Simulation summary

Formula; System; Theory; Remark; Difference of the Hf 4f binding energy from that of gaseous HfF4 (the solid's counted from the Fermi level, and the gas's from the vacuum level) [eV]
TiN(001)/a-HfO₂/TiN(001) MIM structure with 5.2 added oxygen atoms per nm²; "Hf atom (bonded to 6 O at 2.06 to 2.33 Å and 1 N at 2.44 Å; 3.4 Å from the defect's centre; 3.4 Å into the amorphous HfO2 from the electrode's outer plane) at C on O's site (in the electrode's outer plane) in a stack"; r2SCAN ΔSCF; "atoms' shifts narrowly missed their lab check; one small model of the interface; the stack has a lower, rebuilt form; includes a wider rearrangement of the stack; atoms move off their sites; the oxide's binding energies are probably too high"; -8.27
orthorhombic-phase Hf₀.₅Zr₀.₅O₂ with TiN(111) top and bottom electrodes and 5.6 O atoms added per nm²; "Hf atom (bonded to 6 O at 2.07 to 2.45 Å and 1 C at 2.12 Å; bonded to the added C; 2.8 Å into the orthorhombic Hf0.5Zr0.5O2 from the electrode's outer plane that the polarization points towards) at interstitial C (1.4 Å outside the electrode's outer plane that the polarization points towards) in a stack"; LAK ΔSCF on r2SCAN geometries; "atoms' shifts narrowly missed their lab check; one small model of the interface; the oxide has a head-to-head domain wall; includes a wider rearrangement of the stack; a final state screened by an electron from the metal, up to 1 eV under the poorly screened one; the oxide's binding energies are probably too high"; -8.80